Simulation summary

Formula; System; Theory; Remark; Electronic reaction energy [eV]; Reaction free energy with each gas at 1 bar (200 °C) [eV]; Reaction free energy with each gas at 1 bar (300 °C) [eV]; Reaction free energy with each gas at 1 bar (400 °C) [eV]
the reaction MoCl5(g) + 9/4 Si2H6(g) → MoSi2(s) + 5/2 SiCl2(g) + 27/4 H2(g); -; optB88-vdW//rev-vdW-DF2; this method missed its lab check, putting depositions too far uphill; -1.27; -4.87; -5.54; -6.22
reaction Mo(acac)3(g) + 5/4 CH3CH2OH(g) → Mo(s) + 7/2 CH3CCC(CH3)O(g) + 15/4 H2O(g); acac: acetylacetonate; optB88-vdW//rev-vdW-DF2; this method missed its lab check, putting depositions too far uphill; 8.77; 3.83; 2.88; 1.94
overall reaction W(CH3)6(g) + 3 CH3CH(CH3)OH(g) → W(s) + 3 CH3C(CH3)O(g) + 6 CH4(g); -; r2SCAN+rVV10//rev-vdW-DF2; this method missed its lab check, putting depositions too far uphill; -4.93; -8.60; -9.29; -9.97
reaction Ni(CO)4(g) + Al(CH3)3(g) → NiAl(s) + 3/2 C2H6(g) + 4 CO(g); -; r2SCAN+rVV10//rev-vdW-DF2; this method missed its lab check, putting depositions too far uphill; 0.65; -1.34; -1.73; -2.12
reaction TiCl4(g) + 1/2 H2(g) + NH3(g) → TiN(s) + 4 HCl(g); -; r2SCAN+rVV10//rev-vdW-DF2; this method missed its lab check, putting depositions too far uphill; 1.97; 0.87; 0.70; 0.52
reaction Cu(P(CH3)3)Cp(g) + 1/2 H2(g) → Cu(s) + CpH(g) + P(CH3)3(g); -; r2SCAN+rVV10//rev-vdW-DF2; this method missed its lab check, putting depositions too far uphill; -0.31; -0.62; -0.68; -0.74
the reaction NiCp(NO)(g) + 23/2 O3(g) → Ni(s) + 5 CO2(g) + 1/2 N2(g) + 23/2 O2(g) + 5/2 H2O(g); -; rev-vdW-DF2; this method missed its lab check, putting depositions too far uphill; -41.42; -46.00; -47.00; -47.98
reaction Rh(EtCp)(chd)(g) + 2 chd(g) → Rh(s) + 3 C6H6(g) + 7/2 C2H2(g) + 4 H2(g); chd: 1,3-cyclohexadiene; rev-vdW-DF2; this method missed its lab check, putting depositions too far uphill; 8.03; 1.78; 0.72; -0.36
reaction Pt(MeCp)(CH3)3(g) + 9 H2O(g) → Pt(s) + 9 CO(g) + 17 H2(g); -; optB88-vdW//rev-vdW-DF2; this method missed its lab check, putting depositions too far uphill; 13.94; 0.74; -1.28; -3.33
reaction Ni(iPr-amd)2(g) + 5 Al(CH3CH(CH2)CH3)3(g) → NiAl3(s) + 2 Al(CH3CH(CH2)CH3)2(iPr-amd)(g) + 11 CH3C(CH2)CH3(g) + 11/2 H2(g); iPr-amd: N,N'-diisopropylacetamidinate; RPBE//rev-vdW-DF2; this method missed its lab check, putting depositions too far uphill; -0.31; -10.47; -12.26; -14.05
reaction Sc(Me-amd)Cp2(g) + 4 SiH2I2(g) → ScSi(s) + 3 SiI2(g) + 6 C2H2(g) + 2 HCN(g) + 13/2 H2(g) + 2 I(g); Me-amd: N,N'-dimethylacetamidinate; r2SCAN+rVV10//rev-vdW-DF2; this method missed its lab check, putting depositions too far uphill; 28.73; 17.44; 15.40; 13.34
reaction CoCp2(g) + 5/7 (CH3)3CNH2(g) → Co(s) + 15/7 CpH(g) + 5/7 CH3C(CH2)NH2(g); -; optB88-vdW//rev-vdW-DF2; this method missed its lab check, putting depositions too far uphill; 0.90; -0.09; -0.28; -0.46
reaction MoO2Cl2(g) + 5 N2H4(g) → MoN(s) + 7 H2(g) + 9/2 N2(g) + 2 HCl(g) + 2 H2O(g); -; RPBE//rev-vdW-DF2; this method missed its lab check, putting depositions too far uphill; -1.71; -9.41; -10.59; -11.80
reaction Ru(cymene)(chd)(g) + 23/2 O3(g) → Ru(s) + 16 CO2(g) + 17/2 H2(g) + 5/2 H2O(g); chd: 1,3-cyclohexadiene, cymene: p-cymene; optB88-vdW//rev-vdW-DF2; this method missed its lab check, putting depositions too far uphill; -83.85; -93.93; -95.81; -97.69
the reaction 2 Co(iPr-amd)2(g) + SiHCl3(g) + H2(g) → Co2Si(s) + 3 HiPr-amd(g) + CH3CH(CH3)NCCH2(g) + CH3CN(g) + 1/2 C2H4(g) + 3 HCl(g); HiPr-amd: N,N'-diisopropylacetamidine, iPr-amd: N,N'-diisopropylacetamidinate; RPBE//rev-vdW-DF2; this method missed its lab check, putting depositions too far uphill; 0.29; -3.75; -4.54; -5.32
reaction 13 Al(CH3CH(CH2)CH3)3(g) + 9 Cu(P(CH3)3)(acac)(g) → Cu9Al4(s) + 9 Al(CH3CH(CH2)CH3)2(acac)(g) + 21 CH3C(CH2)CH3(g) + 9 P(CH3)3(g) + 21/2 H2(g); acac: acetylacetonate; optB88-vdW//rev-vdW-DF2; this method missed its lab check, putting depositions too far uphill; -8.71; -29.54; -33.20; -36.87
the reaction HfBr4(g) + 3/2 SiH3Cl(g) → HfSi(s) + 1/2 SiHCl3(g) + 4 HBr(g); -; r2SCAN+rVV10//rev-vdW-DF2; this method missed its lab check, putting depositions too far uphill; 3.83; 2.66; 2.44; 2.22
the reaction HfCpCl3(g) + (CH3)3CNH2(g) → HfN(s) + CH3C(CH2)CH3(g) + 5/2 C2H2(g) + 3 HCl(g); -; r2SCAN+rVV10//rev-vdW-DF2; this method missed its lab check, putting depositions too far uphill; 9.30; 5.47; 4.81; 4.13
the reaction 6/13 ZrAl3(s) + Al(CH3)2Cl(g) → 0.5128 Al4C3(s) + 1/3 AlCl3(s) + 6/13 ZrC(s) + 3 H2(g); -; r2SCAN+rVV10//rev-vdW-DF2; this method missed its lab check, putting depositions too far uphill; -0.20; -1.28; -1.39; -1.52
CoH(PF3)4 + SiH3Cl reaction CoH(PF3)4(g) + 4 SiH3Cl(g) → CoSi2(s) + 4 PF3(g) + 2 SiCl2(g) + 13/2 H2(g); -; rev-vdW-DF2; this method missed its lab check, putting depositions too far uphill; 2.92; -2.42; -3.41; -4.40
reaction Cu(hfac)(cod)(g) → Cu(s) + 41/4 C(s) + CO2(g) + 7/4 CH4(g) + 6 HF(g); cod: 1,5-cyclooctadiene, hfac: hexafluoroacetylacetonate; RPBE//rev-vdW-DF2; this method missed its lab check, putting depositions too far uphill; -5.75; -11.29; -12.34; -13.39
the reaction Ti(N(CH3)2)4(g) + 1/2 Si2H6(g) → TiSi(s) + 4 CH3NCH2(g) + 7/2 H2(g); -; optB88-vdW//rev-vdW-DF2; this method missed its lab check, putting depositions too far uphill; 5.08; 0.55; -0.24; -1.04
reaction Ir(C2H4)2(acac)(g) + N2H4(g) → Ir(s) + 5/2 C2H4(g) + 2 HCN(g) + 2 CO(g) + 7/2 H2(g); acac: acetylacetonate; r2SCAN+rVV10//rev-vdW-DF2; this method missed its lab check, putting depositions too far uphill; 6.18; -0.58; -1.74; -2.90
the reaction 6 Ni(s) + Si2H6(g) → 2 Ni3Si(s) + 3 H2(g); -; rev-vdW-DF2; not checked against measurements; -4.14; -5.17; -5.36; -5.56
the reaction Al(CH3CH(CH2)CH3)3(g) + 1/2 [Cu(iPr-amd)]2(g) → CuAl(s) + HiPr-amd(g) + 3 CH3C(CH2)CH3(g) + H2(g); HiPr-amd: N,N'-diisopropylacetamidine, iPr-amd: N,N'-diisopropylacetamidinate; rev-vdW-DF2; this method missed its lab check, putting depositions too far uphill; 0.95; -2.04; -2.59; -3.13
reaction Zr(CH3)2Cp2(g) + 3 SiH2I2(g) → ZrSi2(s) + CpH(g) + SiI4(g) + 7/2 C2H4(g) + 2 HI(g); -; r2SCAN+rVV10//rev-vdW-DF2; this method missed its lab check, putting depositions too far uphill; 2.82; 0.66; 0.20; -0.25
reaction 2 Ni(iPr-dad)2(g) + 3 Al(CH3)3(g) → Ni2Al3(s) + 11 CH3CCH(g) + 8 HCN(g) + 39/2 H2(g); iPr-dad: 1,4-diisopropyl-1,4-diazabutadiene; r2SCAN+rVV10//rev-vdW-DF2; this method missed its lab check, putting depositions too far uphill; 41.63; 13.46; 8.67; 3.86
reaction Ru(acac)2(CO)2(g) + Al(C2H5)3(g) → RuAl(s) + 3/2 CHCCCH(g) + 3 C2H4(g) + 6 CO(g) + 7 H2(g); acac: acetylacetonate; rev-vdW-DF2; this method missed its lab check, putting depositions too far uphill; 16.78; 4.17; 1.99; -0.19
reaction 7/2 [AlCl3]2(g) + ZrF4(g) + 21/2 H2(g) → ZrAl3(s) + 4 AlF(g) + 21 HCl(g); -; r2SCAN+rVV10//rev-vdW-DF2; this method missed its lab check, putting depositions too far uphill; 33.17; 25.72; 24.22; 22.74
the reaction Ti(N(CH3)2)4(g) + 3 AlH3(N(CH3)3)(g) → Al3Ti(s) + 3 N(CH3)3(g) + 4 CH3NCH2(g) + 13/2 H2(g); -; rev-vdW-DF2; this method missed its lab check, putting depositions too far uphill; 5.07; -1.62; -2.84; -4.07
reaction 5 Ni(dmap)2(g) + 3 AlI3(g) → Ni5Al3(s) + 5 Hdmap(g) + 5 CH3N(CH3)CH2C(CH3)O(g) + 9/2 I2(g); Hdmap: 1-dimethylamino-2-propanol, dmap: 1-dimethylamino-2-propoxide; rev-vdW-DF2; this method missed its lab check, putting depositions too far uphill; 4.25; -2.66; -4.00; -5.33
reaction Ni(Me-amd)2(g) + Si2H6(g) → NiSi2(s) + 2 HMe-amd(g) + 2 H2(g); HMe-amd: N,N'-dimethylacetamidine, Me-amd: N,N'-dimethylacetamidinate; r2SCAN+rVV10//rev-vdW-DF2; this method missed its lab check, putting depositions too far uphill; -2.96; -3.88; -4.09; -4.30